1. C_O-F complex near the a-HfO2/a-InGaZnO4 interface, d_int = 0.9 Å (in a-InGaZnO4, from interface #1): HSE06 (remark: one site in one model; includes a wider rearrangement of the stack; an unsure charge correction; not checked against measurements) fluorine binding energy with respect to interstitial F 5.0 Å into amorphous InGaZnO4 (positive = bound), Fermi level at the conduction-band minimum of amorphous InGaZnO4 0.80 eV